Simulation summary

With r2SCAN+rVV10, we obtain for the (211) surface plane of Ga$_{2}$GeSe (I$\bar{4}$2d) a surface energy per unit area of 0.81 J m⁻². With r2SCAN+rVV10, we obtain for Rb2CuBr5 (P4/mmm) a V/N of 32.3 Å³ per atom. With r2SCAN meta-GGA, we obtain for the (100) surface plane of Nb$_{5}$SiB$_{2}$ T2 phase a work function φ of 3.36 eV. With r2SCAN meta-GGA, we obtain for the (01$\bar{1}$5) surface plane of Ti$_{4}$V$_{3}$ (R$\bar{3}$m) a work function φ of 3.56 eV. Calculations on Nb2Te2S (P21/m) with r2SCAN meta-GGA yield a shear modulus μ of 37 GPa and an E of 94 GPa. With r2SCAN meta-GGA, we obtain for Sc3AsTe3 (P21/m) an E$_{f}$ of -1.43 eV atom⁻¹. Calculations on BiTe$_{2}$ (C2/m) with HSE06, intrinsic part, bands filled at 300 K yield an intrinsic spin Hall conductivity calculated with HSE06 of -4 ħ/e S/cm and an unconventional spin Hall conductivity (HSE06, spin polarisation along the spin flow) of 45 ħ/e S/cm. Calculations on Hf$_{2}$ZrN$_{4}$ (Cmcm) with an independent-particle absorption spectrum (r2SCAN, shifted to HSE06's gap) yield a theoretical offset of the absorption edge above E$_{g}$ of 0.82 eV, an optical birefringence at 589 nm of 0.929 and a refractive index at a wavelength of 589 nm of 3.48. Calculations on MnGe$_{2}$Se$_{4}$ (Pnma) with r2SCAN meta-GGA yield a density ρ of 4.80 g/cc, an energy relative to the most stable decomposition products of 39 meV atom⁻¹ and a cohesive energy E$_{c}$ of 3.45 eV atom⁻¹. With r2SCAN+rVV10, we obtain for Ga$_{2}$BiAs (I$\bar{4}$2d) (remark: without scattering by electrons) an a-axis lattice thermal conductivity at 300 K (r2SCAN, phonon BTE) of 11.42 W/(m K), a lattice contribution to the thermal conductivity along b at 300 K (Boltzmann transport, r2SCAN meta-GGA) of 11.42 W/(m K), a phonon thermal conductivity along the c axis at 300 K from r2SCAN Boltzmann transport calculations of 10.38 W/(m K), a direction-averaged phonon thermal conductivity of the isotopically pure crystal at 300 K from the Boltzmann transport equation with r2SCAN of 11.12 W/(m K) and a LTC in the direction of easiest heat flow at 300 K from the phonon Boltzmann equation at the r2SCAN level of 11.42 W/(m K). Calculations on Zr$_{2}$CoSi$_{2}$ (C2/m) with r2SCAN meta-GGA yield a TD-DFT optical penetration depth δ$_{p}$ at λ = 30.4 nm of 10.8 nm, a TD-DFT optical penetration depth δ$_{p}$ at λ = 58.4 nm of 29.8 nm, a reflectivity at 30.4 nm (TDDFT) of 2.38 % and a reflectivity at 58.4 nm (TDDFT) of 8.2 %. With r2SCAN+U, we obtain for Gd2MoO6 (C2/c) a shear modulus μ of 55 GPa and an E of 143 GPa. With r2SCAN meta-GGA, we obtain for the (102) surface plane of Hf$_{4}$AlP (P4/mcc) a work function φ of 3.62 eV. With HSE06 hybrid DFT, we obtain for tetradymite-type Sb$_{2}$Te$_{2}$S a theoretical band gap of 0.64 eV. Calculations on Sc$_{3}$IrAg$_{2}$ (P$\bar{3}$m1) with r2SCAN meta-GGA yield a shear modulus μ of 37 GPa and an E of 100 GPa. With r2SCAN, from the elastic constants, we obtain for Ca$_{3}$Ga$_{2}$Ge$_{4}$O$_{14}$ (C2) a polycrystalline longitudinal sound velocity of 6.18 km s⁻¹, a S-wave velocity V$_{S}$ of the polycrystalline aggregate of 3.07 km s⁻¹ and a Debye temperature θ$_{D}$ calculated from elastic constants of 440 K.